compound  space group  system  method  remark  result
monoclinic ZrO2  P21/c  Pd on Zr's site  DFT-r2SCAN  the spin is unsure  Pd local moment for q = -3 (PAW sphere) 0.73 Bohr magnetons
hexagonal GaN  -  substitutional Pd impurity at the Ga site (Pd_Ga)  DFT-r2SCAN  the spin is unsure  Pd local moment for q = +1 (PAW sphere) 0.87 Bohr magnetons; Pd local moment for q = 0 (PAW sphere) 1.34 Bohr magnetons; Pd local moment for q = -1 (PAW sphere) 1.04 Bohr magnetons; Pd local moment for q = -2 (PAW sphere) 0.59 Bohr magnetons